Computed values

r²SCAN gives La2Sc3In2N7 (R3m) (remark: doubtful) a ⟨ε∞⟩ of 9.474 and an orientationally averaged refractive index in the long-wavelength limit of 3.078.
In the lab, YVO4 (I41/amd) shows a refractive index of 1.98 (zircon type, at 589 nm, synthetic) and a size of the birefringence of 0.23 (tetragonal, single crystal, at 589 nm). r²SCAN gives YVO4 (I41/amd) a ⟨ε∞⟩ of 3.963, an orientationally averaged refractive index in the long-wavelength limit of 1.991 and an extraordinary minus ordinary refractive index of 0.189.
EV93 predicts that RbC2N2Br (C2/m) (under biaxial strain of -0.75% in the (001) plane) has a ⟨ε∞⟩ of 2.226 and an orientationally averaged refractive index in the long-wavelength limit of 1.492.
PBEsol gives Ca2MgO3 (P-3m1) a ⟨ε∞⟩ of 3.769, an orientationally averaged refractive index in the long-wavelength limit of 1.942 and an extraordinary minus ordinary refractive index of -0.003.
PBEsol gives K3Bi3Te2SSe3 (Cm) (remark: doubtful) a ⟨ε∞⟩ of 9.946 and an orientationally averaged refractive index in the long-wavelength limit of 3.154.
PBEsol gives ordered Sc0.8Ga0.2N (Immm) (remark: doubtful) a ⟨ε∞⟩ of 10.80, a direction-averaged lattice contribution to the thermal conductivity at 300 K of 7.183 W/m-K, an orientation-averaged phonon thermal conductivity at 300 K for isotopically pure material of 7.199 W/m-K and an orientationally averaged refractive index in the long-wavelength limit of 3.286.
r²SCAN predicts that ordered Mg0.25Cd0.25Zn0.5Te0.25S0.75 (Cm) has a ⟨ε∞⟩ of 5.561 and an orientationally averaged refractive index in the long-wavelength limit of 2.358.
PBEsol predicts that AgAlSeTe (I212121) (remark: doubtful) has a ⟨ε∞⟩ of 8.336, a direction-averaged lattice contribution to the thermal conductivity at 300 K of 1.017 W/m-K, an orientation-averaged phonon thermal conductivity at 300 K for isotopically pure material of 1.021 W/m-K and an orientationally averaged refractive index in the long-wavelength limit of 2.887.
r2SCAN+D3(BJ) predicts that lanthanum fluoride selenide (LaSeF) (P-6m2) has a ⟨ε∞⟩ of 5.804 and an orientationally averaged refractive index in the long-wavelength limit of 2.409.
When CaTiO3 (Pnma) is measured, the electronic permittivity is 6 (from n squared). When CaTiO3 (perovskite, Pnma) is measured, the refractive index is 2.34 (at 589 nm) and the size of the birefringence is 0.017 (at 589 nm). r²SCAN gives CaTiO3 (R-3) a ⟨ε∞⟩ of 4.358, an orientationally averaged refractive index in the long-wavelength limit of 2.087 and an extraordinary minus ordinary refractive index of -0.225.
PBEsol gives Zn3InAlSe3S3 (P1) a ⟨ε∞⟩ of 6.544 and an orientationally averaged refractive index in the long-wavelength limit of 2.558.
SOGGA predicts that ordered NaTa0.5Nb0.5O3 (Imm2) has a ⟨ε∞⟩ of 5.205 and an orientationally averaged refractive index in the long-wavelength limit of 2.281.
PBEsol gives Mg3Zn4O7 (R3m) (under biaxial strain of +1% in the (0001) plane) (remark: doubtful) a ⟨ε∞⟩ of 4.155 and an orientationally averaged refractive index in the long-wavelength limit of 2.038.
r²SCAN gives BiTeF (P63mc) (+2% biaxial strain in the (0001) plane) a ⟨ε∞⟩ of 8.266 and an orientationally averaged refractive index in the long-wavelength limit of 2.875.
LDA gives NaCdIrH6 (F-43m) (same cell size and shape as NaMgIrH6) a ⟨ε∞⟩ of 5.366, an orientationally averaged refractive index in the long-wavelength limit of 2.316 and an extraordinary minus ordinary refractive index of 0.000.
When unstrained ZnTe (F-43m) is measured, the electronic permittivity is 7.28 (300 K). When unstrained ZnTe (zincblende, F-43m) is measured, the refractive index is 2.7 (300 K). PBEsol predicts that ZnTe (F-43m) (+4.5% shear strain between [001] and [110]) (remark: doubtful) has a ⟨ε∞⟩ of 9.162 and an orientationally averaged refractive index in the long-wavelength limit of 3.027.
r²SCAN gives RbAuO2 (Cmcm) a ⟨ε∞⟩ of 3.350 and an orientationally averaged refractive index in the long-wavelength limit of 1.830.
N12 gives RaB2H6 (R3m) a ⟨ε∞⟩ of 3.095, an orientationally averaged refractive index in the long-wavelength limit of 1.759 and an extraordinary minus ordinary refractive index of -0.019.
AK13 gives ordered NaMg0.5Hg0.5F3 (R3) a ⟨ε∞⟩ of 2.017, an orientationally averaged refractive index in the long-wavelength limit of 1.420 and an extraordinary minus ordinary refractive index of -0.006.
r²SCAN predicts that ordered Ba0.5Ca0.5HN (I41md) has a ⟨ε∞⟩ of 4.444 and an orientationally averaged refractive index in the long-wavelength limit of 2.108.
PBEsol predicts that ordered MgSe0.6Te0.4 (Imm2) has a ⟨ε∞⟩ of 5.202 and an orientationally averaged refractive index in the long-wavelength limit of 2.281.
N12 predicts that SrPtH4 (Immm) has a ⟨ε∞⟩ of 5.175 and an orientationally averaged refractive index in the long-wavelength limit of 2.275.
r²SCAN gives ordered Rb0.5Na0.5H (Amm2) a ⟨ε∞⟩ of 2.799 and an orientationally averaged refractive index in the long-wavelength limit of 1.673.
r2SCAN+D3(BJ) gives CsRbCdZrO4 (I-4) a ⟨ε∞⟩ of 3.195, an orientationally averaged refractive index in the long-wavelength limit of 1.787 and an extraordinary minus ordinary refractive index of -0.045.